Within GGA-PBE, H4FeO2Cl2 (C2/m) is found to have a largest spin moment on one atom of 3.568 μB. Ag$_2$CoGe$_2$O$_6$ (Fdd2, no. 43) was studied in r²SCAN, where its largest spin moment on one atom equals 2.630 μB. Within r²SCAN, Ca$_2$TiVO$_6$ (calcium titanium vanadium oxide) (P$\bar{1}$, no. 2) is found to have a largest spin moment on one atom of 0.930 μB. Within GGA-PBE, CoAsP3 (C2/c) is found to have a largest spin moment on one atom of 0.000 μB. Within r²SCAN, Cs$_4$CuNiF$_8$ (cesium copper nickel fluoride) (P4/mmm, no. 123) is found to have a largest spin moment on one atom of 1.780 μB. Li$_4$Ni$_3$O$_3$F$_4$ (I4/mmm, no. 139) was studied in PBE+U, where its largest spin moment on one atom equals 1.750 μB. Cu$_2$VOF$_4$ (Cmcm, no. 63) was studied in r²SCAN, where its largest spin moment on one atom equals 1.910 μB. Within GGA-PBE, Sc$_3$Fe$_5$C$_2$ (scandium iron carbide) (P4/mbm, no. 127) is found to have a largest spin moment on one atom of 0.580 μB. Within GGA-PBEsol, LiVF$_3$ (lithium vanadium fluoride) (R$\bar{3}$, no. 148) (under biaxial strain of -4.5% in the (0001) plane) is found to have a largest spin moment on one atom of 1.633 μB and a mean in-plane stress, positive in tension of -4.957 GPa. NaV$_4$O$_8$ (sodium vanadium oxide) (C2/m, no. 12) was studied in PBE+U, where its largest spin moment on one atom equals 1.850 μB. CsCrP$_2$Se$_7$ (C2, no. 5) (at a pressure of 2 GPa) was studied in HSEsol, where its largest spin moment on one atom equals 3.073 μB. Cr2S3 (R-3) (on the lattice of Cr2Se3) was studied in GGA-PBEsol, where its largest spin moment on one atom equals 2.601 μB. As measured, unstrained Cr2S3 (β, R-3) has an ordered moment of 1.36 μB (for Cr, 4.2 K, Cr II site). Mn$_2$Mo$_2$O$_7$ (manganese molybdenum oxide) (Fdd2, no. 43) was studied in r²SCAN, where its largest spin moment on one atom equals 4.480 μB. Cu$_2$Mn$_2$OF$_6$ (Fd$\bar{3}$m, no. 227) was studied in PBE+U, where its largest spin moment on one atom equals 4.520 μB. Within GGA-PBEsol, DyNi2Si2 (I4/mmm, no. 139) is found to have a largest spin moment on one atom of 4.797 μB. Mn$_2$SbBr (P3m1, no. 156) was studied in rVV10 (remark: doubtful: differences from other cells or methods may come from unequal k-meshes, smearings or other settings), where its largest spin moment on one atom equals 3.394 μB.